Simulation summary

Calculations on Y₃Ru₂Ge₃ in No. 63 with r2SCAN yield a bulk resistivity at room temperature of 78 μΩ·cm.
With r2SCAN, we obtain for Ni₂Zn₁₁ in No. 217 a bulk resistivity at room temperature of 9 μΩ·cm.